compound, system, functional, remark, result
gas-phase reaction ZnH(NH2) → ZnH + NH2, -, ωB97M-V//PBE0-D3(BJ), not checked against measurements, "ΔH_diss(298 K) of the bond 358.1 kJ/mol; reaction Gibbs energy, Δ_rG, at T = 298 K and p = 1 bar 317 kJ/mol; reaction Gibbs energy, Δ_rG, at T = 500 K and p = 1 bar 289 kJ/mol; reaction Gibbs energy, Δ_rG, at T = 700 K and p = 1 bar 261 kJ/mol"
"aluminum- and cerium-doped HfO2 in the nonpolar Pbcn o-phase (12.5% and 6.25% of cation sites, respectively) with a compensating oxygen deficiency of 3.12% of the O sites", "zero pressure, one Hf26Al4Ce2O62 SQS", r²SCAN+rVV10, not checked against measurements, "min(a_pc, b_pc, c_pc) 4.913 Å; intermediate pseudocubic lattice constant 5.165 Å; longest pseudocubic lattice constant 5.575 Å"